shorted parallel-plate capacitor made of (0001)-oriented WZ ZnO and (111)-oriented, hafnium-terminated HfN electrodes, 8 cation planes thick, rock-salt HfN strained to fit the film, single domain, planes counted from the interface that the polarization points away from by r2SCAN+rVV10 (remark: not checked against measurements; an interface reacted) → layer-resolved out-of-plane cation–anion polar shift (cation layer 1) 3.04 Å, layer-resolved out-of-plane cation–anion polar shift (cation layer 2) 0.61 Å, layer-resolved out-of-plane cation–anion polar shift (cation layer 3) 0.62 Å, layer-resolved out-of-plane cation–anion polar shift (cation layer 4) 0.62 Å, layer-resolved out-of-plane cation–anion polar shift (cation layer 5) 0.62 Å, layer-resolved out-of-plane cation–anion polar shift (cation layer 6) 0.62 Å
shorted Hf₀.₅Zr₀.₅O₂-based FeCAP (Pca21 phase, (111) orientation) with Rh(111) electrodes, 6 cation planes thick, ordered alloy, fcc Rh strained to fit the film, abrupt single-domain model, polarization counted from cubic fluorite, with 1/2 H added for each outermost cation at its top interface, polarized toward the top interface, planes counted from the interface that the polarization points away from by r2SCAN+rVV10 (remark: not checked against measurements) → layer-resolved out-of-plane cation–anion polar shift (cation layer 1) 0.15 Å, layer-resolved out-of-plane cation–anion polar shift (cation layer 2) 0.18 Å, layer-resolved out-of-plane cation–anion polar shift (cation layer 3) 0.18 Å, layer-resolved out-of-plane cation–anion polar shift (cation layer 4) 0.18 Å, layer-resolved out-of-plane cation–anion polar shift (cation layer 5) 0.17 Å, layer-resolved out-of-plane cation–anion polar shift (cation layer 6) 0.23 Å
orthorhombic (Pca2_1) Hf₀.₅Zr₀.₅O₂(111) ferroelectric capacitor with Re(0001) electrodes at zero bias, 6 cation planes thick, ordered alloy, hcp Re strained to fit the film, abrupt single-domain model, polarization counted from cubic fluorite, planes counted from the interface that the polarization points away from by r2SCAN+rVV10 (remark: not checked against measurements) → layer-resolved out-of-plane cation–anion polar shift (cation layer 1) 0.16 Å, layer-resolved out-of-plane cation–anion polar shift (cation layer 2) 0.19 Å, layer-resolved out-of-plane cation–anion polar shift (cation layer 3) 0.18 Å, layer-resolved out-of-plane cation–anion polar shift (cation layer 4) 0.18 Å, layer-resolved out-of-plane cation–anion polar shift (cation layer 5) 0.17 Å, layer-resolved out-of-plane cation–anion polar shift (cation layer 6) 0.24 Å
shorted parallel-plate capacitor made of (0001)-oriented WZ Al₀.₆₇Sc₀.₃₃N and (111)-oriented, titanium-terminated TiN electrodes, 8 cation planes thick, ordered alloy with zigzag chains of the rarer cation, rock-salt TiN strained to fit the film, abrupt single-domain model, polarized from bottom to top, with one N vacancy in the outermost layer at the top interface, one per 55 Å², neutral cell, planes counted from the interface that the polarization points away from by r2SCAN+rVV10 (remark: not checked against measurements; the electrode is strained by up to 5.6%) → layer-resolved out-of-plane cation–anion polar shift (cation layer 1) 0.62 Å, layer-resolved out-of-plane cation–anion polar shift (cation layer 2) 0.51 Å, layer-resolved out-of-plane cation–anion polar shift (cation layer 3) 0.52 Å, layer-resolved out-of-plane cation–anion polar shift (cation layer 4) 0.52 Å, layer-resolved out-of-plane cation–anion polar shift (cation layer 5) 0.53 Å, layer-resolved out-of-plane cation–anion polar shift (cation layer 6) 0.52 Å
(0001)-oriented wurtzite-type AlN between Ru(0001) electrodes at zero bias, 16 cation planes thick, hcp Ru strained to fit the film, abrupt single-domain model, planes counted from the interface that the polarization points away from by r2SCAN+rVV10 (remark: not checked against measurements) → layer-resolved out-of-plane cation–anion polar shift (cation layer 1) 0.56 Å, layer-resolved out-of-plane cation–anion polar shift (cation layer 2) 0.59 Å, layer-resolved out-of-plane cation–anion polar shift (cation layer 3) 0.59 Å, layer-resolved out-of-plane cation–anion polar shift (cation layer 4) 0.59 Å, layer-resolved out-of-plane cation–anion polar shift (cation layer 5) 0.59 Å, layer-resolved out-of-plane cation–anion polar shift (cation layer 6) 0.59 Å
orthorhombic (Pca2_1) Hf₀.₅Zr₀.₅O₂(001) ferroelectric capacitor with W(110) electrodes at zero bias, 8 cation planes thick, ordered alloy, bcc W strained to fit the film, abrupt single-domain model, polarization counted from cubic fluorite, with V in place of all the outermost cations and 1/2 O added for each outermost cation at its top interface, polarized away from the top interface, planes counted from the interface that the polarization points away from by r2SCAN+rVV10 (remark: not checked against measurements) → layer-resolved out-of-plane cation–anion polar shift (cation layer 1) 0.12 Å, layer-resolved out-of-plane cation–anion polar shift (cation layer 2) 0.26 Å, layer-resolved out-of-plane cation–anion polar shift (cation layer 3) 0.28 Å, layer-resolved out-of-plane cation–anion polar shift (cation layer 4) 0.29 Å, layer-resolved out-of-plane cation–anion polar shift (cation layer 5) 0.29 Å, layer-resolved out-of-plane cation–anion polar shift (cation layer 6) 0.30 Å